Calculated properties

We ran r2SCAN + transition-state theory with a kT/h prefactor on a •C≡Si_3 centre near the polar-face 4H-SiC/SiO₂ interface (0.8 Å into the 4H-SiC from interface 2, the C face, (000-1), of 4H-SiC against SiO2, total charge -1, reaction: C-H + H in a bond of the channel → bare C + H2) (remark: one path at one site in one model; the bonds that change differ from those named; more than one step, with one saddle converged; only one step of a longer route, starting from an intermediate; the bond breaks after this top; the same calculation in HSE06 missed its lab check) and found that its log10 of the ZPE-corrected forward rate constant in s⁻¹ at 125 °C is -28.8, its log10 of the ZPE-corrected forward rate constant in s⁻¹ at 400 °C is -11.5, its log10 k_−1 (k_−1 in s⁻¹, reverse step, ZPE-corrected) at 125 °C is -13.7 and its log10 k_−1 (k_−1 in s⁻¹, reverse step, ZPE-corrected) at 400 °C is -2.6.
When Cr on the Ru site (Cr_Ru) in ruthenium monosilicide (RuSi) in Pm-3m (rich limits set by the pure elements or spontaneous vacancies, ignoring other compounds) is calculated with RPBE on r2SCAN geometries (remark: not checked against measurements; may not be converged with the cell's size), the dissolution energy of Cr from bulk Cr (Ru-rich) is 0.12 eV and the dissolution energy of Cr from bulk Cr (Si-rich) is -0.35 eV.